First-principles data

When the neutral hydrogen interstitial in wurtzite BP (simulation box of 72 atoms) is calculated with r2SCAN (remark: doubtful), the total magnetization of the cell is 1 Bohr magnetons.

When a (100)-oriented surface of FeNi (Pmmn, no. 59) (t_film = 6.3 Å) is calculated with PBEsol, the average nearest-neighbor distance is 2.381 Å, the slab thickness between the outermost nuclei is 4.903 Å and the closest atom–atom distance is 2.353 Å.

When a (010)-oriented surface of W6Ta (Fmmm, no. 69) (t_film = 9.0 Å) is calculated with r2SCAN, the density of electronic states g(E) within roughly 0.2 eV on either side of the Fermi level is 0.699 states/eV per atom.

We ran PBE on Ga2InAl2P3As2 (Cm, no. 8) and found that its ΔHf is -0.42 eV per atom.

We ran vdW-DF on a freestanding sheet of NbS2 (P-3m1, no. 164) (2 layers thick) and found that its density of electronic states g(E) within roughly 0.2 eV on either side of the Fermi level is 0.689 states/eV per atom.

We ran SevenNet-0 (machine-learned potential) on a neutral Ca vacancy in CaGa2Sb2 (R-3m) (35-atom cell, from the pure elements) and found that its defect formation enthalpy ΔHf is 1.89 eV.

When a (0001)-oriented surface of SnO2 (P3221, no. 154) (t_film = 8.5 Å) is calculated with PBEsol (remark: doubtful: it includes the strain energy of another functional's geometry), the surface energy is 0.32 J m⁻².

When a neutral Ge vacancy in Si2CGe (P3m1) (under +2% of biaxial strain in the (0001) plane (on the ordered crystal's own axes), 36-atom cell, from the pure elements) is calculated with PET-MAD-S 1.6 (machine-learned potential), the defect formation enthalpy ΔHf is 3.45 eV.

We ran GLLB-SC on a (11-20)-oriented surface of HfSiC2 (R3m, no. 160) (t_film = 8.2 Å) and found that its calculated energy gap is 1.80 eV.

We ran AM05 on hydrogen on the oxygen site in cuprite (Cu2O) (site fraction 1/8) (remark: doubtful) and found that its substitution energy E_sub is 2.30 eV.

We ran PBE+D3(BJ) on a sheet of MoSeTe (P-3m1) (4 layers) and found that its ionization potential is 4.82 eV.

We ran LDA on GaIn3Te2Se2 (C2, no. 5) (remark: doubtful: the gap is so narrow that the bands may be inverted) and found that its hole eff. mass (directional harmonic avg.) is 0.365 m_0.